With ωB97X-D3(BJ), we obtain for gaseous AlH2(SMe)⁻ (doublet, anion of: dihydrido(methanethiolato)aluminium) a Al-H distance (center to ligand) of 1.627 Å, a Al-S distance of 2.289 Å, a H-Al-H angle of 114 degrees, a smallest H-Al-S angle of 106 degrees and a largest H-Al-S angle of 108 degrees. Calculations on a Zn atom (bonded to 3 O; to 4 O without the defect; 2.25 Å from the defect) at an O vacancy (charge 0; the missing O was bonded to 3 In; nearest metals In at 2.0 Å, Zn at 2.2 Å, In at 2.4 Å, In at 2.5 Å and In at 2.9 Å) in non-crystalline In–Ga–Zn oxide with [In]:[Ga]:[Zn] = 5:1:3 with LAK on r2SCAN geometries (remark: such values missed their lab check; a learned potential made the glass; the structure isn't a minimum in HSE06; it may ionize in a larger cell) yield a quadrupole coupling C_Q of ⁶⁷Zn of -23.3 MHz. With transition-state theory on optB88-vdW//r2SCAN+rVV10 (no better than guessing on published processes), we obtain for the initial uptake of (cyclopentadienyl)tris(dimethylamido)hafnium after the inhibitor N,N-dimethylaniline (100 Pa; a layer with a one-molecule gap in each cell wherever it stays) on Ru(0001) (clean) vs. a-HfO₂ (6.7 OH nm⁻²) (p_precursor = 10 Pa) (remark: r2SCAN+rVV10 missed its lab check on sticking probabilities; first steps on ideal surfaces, not a film's selectivity; one patch of a glass that a learned potential made; this approach missed its lab check on selectivity; uptake on Ru(0001) may be too high) a log10 of the uptake rate on Ru(0001) over that on HfO2 (150 °C) of 0.0, a log10 of the uptake rate on Ru(0001) over that on HfO2 (250 °C) of 0.0 and a log10 of the uptake rate on Ru(0001) over that on HfO2 (350 °C) of -0.9. Calculations on the etch step *HfF + HF(g) → *HfF-F + H (on 1 O) (HF splitting its H-F bond; once the site has reacted with 1 HF) on bare monoclinic HfO2(-111) (1.31 nm² cell) with r2SCAN+rVV10 (remark: not checked against measurements; a higher saddle may lie on the way; the saddle covers only a later part of the step; the saddle covers only part of the step) yield a reverse barrier of 0.05 eV. Calculations on the reaction WCl₂(NH₂)(g) + e⁻ → WCl₂⁺(g) + NH₂(g) + 2e⁻ with r2SCAN-D4//ωB97X-D3(BJ) (remark: not checked against measurements) yield a thermochemical threshold energy at 0 K of 12.12 eV. With rev-vdW-DF2, we obtain for the reaction Ir(PF3)3* → Ir(PF3)2* + PF3* on Si-terminated IrSi(011) (axes b < a < c) (remark: this method puts whole depositions too far uphill) a reaction energy (each species adsorbed separately) of -0.59 eV. With PBE0-D3(BJ), we obtain for gaseous MoO2(NEtMe)2 a Mo-O distance (centre to ligand) of 1.692 Å, a Mo-N distance (centre to ligand) of 1.933 Å, an intrinsic atomic orbital charge on the central Mo of 1.66 e and a Bader charge on the central Mo of 2.54 e. With CCSD(T)//ωB97X-D3(BJ), we obtain for the gas-phase dissociative electron attachment e⁻ + SiH(NMe2)2 → Si(NMe2)2 + H⁻ (remark: not checked against measurements) a thermochemical threshold energy at 0 K of 1.10 eV. With r2SCAN+rVV10 + spin-orbit coupling, we obtain for a single bismuth atom adsorbed on a suspended GaSe monolayer (remark: its spin or shape changed in this method; such values missed their lab check) a transition level above valence band (+2/+1) of -0.97 eV, a transition level below conduction band (+2/+1) of 3.54 eV, a transition level relative to the vacuum level (+2/+1) of -7.03 eV, a transition level above valence band (+1/0) of 0.80 eV, a transition level below conduction band (+1/0) of 1.77 eV and a transition level relative to the vacuum level (+1/0) of -5.26 eV. Calculations on an O atom (bonded to 4 Zn; 3.19 Å from the defect) at an O vacancy holding two H (charge +2; as one H on metal and a hydroxyl; the missing O was bonded to 1 Ga and 3 Zn; nearest metals Ga at 1.9 Å, Zn at 1.9 Å, Zn at 2.1 Å, Zn at 2.8 Å and Zn at 3.3 Å) in amorphous Ga-Zn mixed oxide with a molar Ga-to-Zn ratio of 1:2 with DFT-r2SCAN (remark: not checked against measurements; a learned potential made the glass; without the cell's charged background, about 0.2 eV higher per unit of positive charge; with the core hole its sign may differ) yield an initial-state O 1s binding-energy shift (relative to its element's mean in the defect-free film) of -0.11 eV and an initial-state O 1s binding-energy shift (relative to the same atom without the defect) of 0.07 eV. With r2SCAN-D4//ωB97X-D3(BJ), we obtain for the gas-phase dissociative electron attachment e⁻ + BBr3(PMe3) → BBr2(PMe3) + Br⁻ (remark: not checked against measurements) a thermochemical threshold energy at 0 K of 0.43 eV. With DFT (LDA), we obtain for rock salt Al0.75Sc0.25N with Zr on 6.25% of the cation sites and compensating vacancies on 2.08% of the cation sites (stress-free, one quasi-random Al32Sc12Zr3N48 cell) (remark: the same calculation in r2SCAN+rVV10 missed its lab check) an energy relative to the wurtzite phase of 21.1 meV per formula unit. With ωB97M(2)//PBE0-D3(BJ), we obtain for the gas-phase reaction WBr4 + SiH4 → WHBr3 + SiH3Br (remark: not checked against measurements) a reaction enthalpy at 298 K of 40.6 kJ/mol. With r2SCAN+rVV10//rev-vdW-DF2, we obtain for an adlayer of atomic H on Rh(211) (1.07 nm² cell) (remark: lies above a mixture of thinner and denser layers in rev-vdW-DF2; the slab's lower magnetic state isn't used) a mean formation energy per adsorbate (15.0 per nm², against H2(g)) of -0.58 eV. Calculations on the reaction Ge2H6 → GeH2(GeH3)* + H* on bare Si(100) slab with buckled Si–Si dimers in p(2×2) periodicity (surface cell area 1.18 nm², p = 10 Pa) with transition-state theory on optB88-vdW//r2SCAN+rVV10 (remark: r2SCAN+rVV10 missed its lab check on sticking probabilities; a lower path may exist; with estimated vibrations) yield a log10 of the net rate per site in s⁻¹, ignoring competing reactions (150 °C) of 4.3, a log10 of the net rate per site in s⁻¹, ignoring competing reactions (250 °C) of 4.3, a log10 of the net rate per site in s⁻¹, ignoring competing reactions (350 °C) of 4.2 and a log10 of the net rate per site in s⁻¹, ignoring competing reactions (450 °C) of 4.0. With ωB97M-V/SMD//B3LYP-D4, we obtain for the Ge(GeH₃)F₂-H + HO₂⁻ reaction (aqueous Ge–H oxidation, Ge cluster model) (3 additional explicit water molecules, 1 M etchant, stepwise oxidation) (remark: this method missed its lab check) an electronic energy of the reactant complex relative to the separated reactants of -32.2 kJ/mol, an electronic energy of the intermediate relative to the separated reactants (adduct) of -93.7 kJ/mol and an electronic energy of the product complex relative to the separated reactants of -500.6 kJ/mol.